According to r2SCAN meta-GGA, the triclinic tungsten aluminum germanide W2Al3Ge(12-2) surface in #1 has a surface energy γ of 1.90 J/m^2.
At the r2SCAN meta-GGA level, trigonal titanium gallium carbide Ti6Ga2C in #164 shows a volume per atom of 15.1 Å³ per atom.
At the r2SCAN meta-GGA level, monoclinic titanium niobium carbide Ti3Nb2C5 in #12 shows a D_calc of 6.10 g/cc, an energy above the convex hull of competing phases of 4 meV atom⁻¹, an E_coh per atom of 7.37 eV atom⁻¹ and a Fermi-level density of states of 0.27 per eV per atom.
According to r2SCAN, against HSE06's band edges, an aluminum interstitial defect (Al_i) in trigonal zirconium tin oxide ZrSn2O6 in #162 has an ionization energy of the deepest defect level, measured from the nearer band edge of 1.05 eV.